DFT results

Task: estimate the PBE result for orthorhombic Cr<sub>2</sub>MoO<sub>9</sub> (space group Cmmm, #65).
Answer: crystallographic density D<sub>x</sub> 3.491 g cm⁻³, ⟨d<sub>NN</sub>⟩ 1.819 Å, lattice parameter a 7.014 Å, lattice parameter b 12.60 Å, unit-cell edge length c 3.702 Å and avg. NN distance at the Cr site (6 neighbors) 1.819 Å

Q: What does LDA give for monoclinic N<sub>7</sub>Nb<sub>2</sub>Ti<sub>5</sub> (space group C2/m, #12) (ordered C2/m structure with 48% unlike-atom pairs)?
A: The calculated electronic band gap is 0.00 eV.

Q: What does Tersoff (force field) give for wurtzite AsGa?
A: The B<sub>0</sub> is 74 GPa.
Measurements on AsGa (zincblende, F-43m) find a bulk modulus of 75.4 GPa.

Q: What does MACE-MPA-0 (machine-learned potential) give for tetragonal Ba<sub>2</sub>Hf<sub>3</sub>O<sub>9</sub>Pb (space group P4/mmm, #123)?
A: The atomic volume is 14.7 A^3/atom.

Task: estimate the PET-OMat-S (machine-learned potential) result for rhombohedral ordered GaP<sub>0.2</sub>As<sub>0.8</sub> (space group R3m, #160) (+1.5% isotropic strain within the (0001) plane).
Answer: total energy per atom referenced to zero strain 4.724 meV per atom and average in-plane stress (σ<sub>xx</sub> + σ<sub>yy</sub>)/2 (tensile > 0) 2.081 GPa

Task: estimate the PBE result for orthorhombic N<sub>2</sub>NbTi (space group Imma, #74).
Answer: B<sub>0</sub> 293 GPa

Task: estimate the PBE result for hexagonal ordered Ta<sub>0.5</sub>Nb<sub>0.5</sub>P (space group P-6, #174).
Answer: crystallographic density D<sub>x</sub> 7.692 g cm⁻³, ⟨d<sub>NN</sub>⟩ 2.446 Å, lattice parameter a 6.195 Å, unit-cell edge length c 6.543 Å and avg. NN distance at the P site (5 neighbors) 2.500 Å

Task: estimate the PBEsol result for tetragonal ordered ZnS<sub>0.8</sub>Se<sub>0.2</sub> (space group I-4m2, #119).
Answer: lattice parameter a 3.829 Å, unit-cell edge length c 27.06 Å, crystallographic density D<sub>x</sub> 4.471 g cm⁻³ and ⟨d<sub>NN</sub>⟩ 2.336 Å

Q: What does PBE give for KMgHBr2 (space group Pmmm)?
A: The orientationally averaged effective hole mass (harmonic average) is 1.533 mₑ.

Q: What does PBEsol give for TaNbO5 (space group Pmn21)?
A: The calculated electronic band gap is 2.06 eV.

Task: estimate the r2SCAN+rVV10 result for orthorhombic ordered W<sub>0.25</sub>Mo<sub>0.75</sub>S<sub>2</sub> (space group Pmm2, #25) (+1% isotropic strain within the (010) plane).
Answer: lattice parameter a 3.206 Å, lattice parameter b 12.37 Å, unit-cell edge length c 5.554 Å, crystallographic density D<sub>x</sub> 5.488 g cm⁻³, ⟨d<sub>NN</sub>⟩ 2.411 Å and shortest Mo–neighbor distance in the first coordination shell 2.412 Å

Q: What does optB88-vdW give for In4AlP5 (space group R3m)?
A: The effective mass of electrons is 0.06 mₑ.